Computed values

## Bi2O2Se in I4/mmm, tetragonal
r²SCAN results
elastic stiffness c33: 128.3 GPa
elastic stiffness c44: 9.52 GPa
Poisson's ratio ν_H in the Hill approximation: 0.357
aggregate compressional wave velocity V_P: 3.623 km s⁻¹
transverse sound velocity v_t of the polycrystalline aggregate: 1.707 km s⁻¹
elastic-constant Debye temperature T_D: 215.7 K
observed: Poisson's ratio = 0.36, longitudinal speed of sound = 3541 m/s, transverse speed of sound = 1637 m/s

## NbRhSi in F-43m
MVS results
harmonic average of the effective mass of holes over crystal directions: 0.415 m_e

## Al2Rh4NbTi in Pmm2, orthorhombic
GAM results
enthalpy of formation: -0.57 eV/atom

## YLa2Al in P4/mmm, tetragonal
GGA-PBEsol results
near-Fermi-level density of states (DOS, window half-width ≈ 0.2 eV): 1.341 states/eV per atom
average v_F: 2.915 10⁵ m/s
elastic stiffness c11: 87.87 GPa
elastic stiffness c12: 0.96 GPa
elastic stiffness c13: 36.86 GPa
elastic stiffness c33: 50.56 GPa

## CuInSrS3 in Cmcm, orthorhombic
LDA results
transverse sound velocity v_t of the polycrystalline aggregate: 2.140 km s⁻¹
elastic-constant Debye temperature T_D: 265.9 K

## Ga2PtSr in R-3m, rhombohedral
BEEF-vdW results
calculated energy band gap: 0.00 eV

## Al3ScMg2O8 in R-3m, rhombohedral
GGA-PBEsol results
m_e*: 0.44 m_e

## ZrHf2Se4Te2 in P3m1, trigonal, pressurized to 3 GPa
rVV10 results
lowest Γ-point phonon frequency excluding acoustic modes (imaginary reported as negative): 25.25 cm^-1

## GeS2 in P3121, trigonal, -0.75% biaxial strain parallel to (0001)
HISS results
remark: without LO-TO splitting
maximum zone-center phonon frequency (no LO-TO splitting): 444 cm^-1

## LaAs2O4Br in P4/mmm, tetragonal
CAM-B3LYP results
calculated direct band gap: 3.884 eV

## Al3PdLa3Si2 in P-62m, hexagonal
PET-OMat-S (machine-learned potential) results
enthalpy of formation: -0.71 eV/atom

## InY3N in Pm-3m, cubic
rMS-RPBEl results
V/N: 22.5 A^3/atom

## AlZnLa in Imm2, orthorhombic, -1% biaxial strain parallel to (001)
HSE results
V/N: 23.0 A^3/atom

## CoCN2 in P63/mmc, hexagonal
AM05 results
near-Fermi-level density of states (DOS, window half-width ≈ 0.4 eV): 0.449 states/eV per atom

## Hf2CN4 in P-3m1
r²SCAN results
compression modulus: 184 GPa

## CoNaO2 in P4/nmm, tetragonal
GGA-PBEsol results
remark: not the ground state
total magnetic moment per atom: 0.98 μ_B/atom